Computed values

Within r2SCAN+rVV10, Ru(EtCp)2 adsorbed on bare α-MoO3(010) (coverage 0.77 per nm², intact) (remark: the gap nearly closes, so it's sensitive to the cell and method) is found to have a shortest non-bonded adsorbate Ru to surface O distance of 3.48 angstrom, a maximum adsorption-induced Ru–C bond length change of 0.057 angstrom and a largest change in C–C bond distance upon adsorption of 0.010 angstrom.